First-principles data

formula; system; theory; remark; absolute electrostatic potential energy difference between the vacuum regions on either side of the slab [eV]
substrate-free ZrO2 film 6 cation layers thick, cut parallel to the (001) plane of the tetragonal P42/nmc crystal; reference cell for hkl: 3.6 × 3.6 × 5.2 Å, adsorbate loading per face: 1 H2O per 26 Å²; LDA on r²SCAN+rVV10 geometries; "not checked against measurements; the film left that phase as it relaxed, and what it became depends on the search; sensitive to the arrangement of H"; 0.00